ZnTe:As (N_As = 10^19.33 cm⁻³, T$_{growth}$ = 1000 °C, anion share = 0.42) was studied in HSE (33% exchange) with PBEsol spin-orbit shift, where its acceptor ionisation energy equals 0.0481 eV.

Within VASP (PBEsol with hybrid band edges), a 4H-SiC sample with 10^20.4 aluminum impurity atoms per cubic centimeter, grown at an anion share of 1 and a temperature of 1800 °C is found to have a log10 of the free hole concentration p in cm⁻³ of 17.83, a log10 of the compensating charge concentration in cm⁻³ of 18.71 and a μ − μ$_{sat}$ of 0.388 eV.

Within HSE (33% exact exchange), AlN, doped with 10^17 cm⁻³ Mg, grown at 1400 °C with anion share 1 is found to have an acceptor ionisation energy of 0.908 eV.

Within r2SCAN+rVV10, CaSn2F6 (P3) is found to have a ρ$_{calc}$ of 4.26 g/cc, a decomposition energy (negative if stable) of 66 meV atom⁻¹ and a cohesive energy (E$_{coh}$) of 4.61 eV/atom.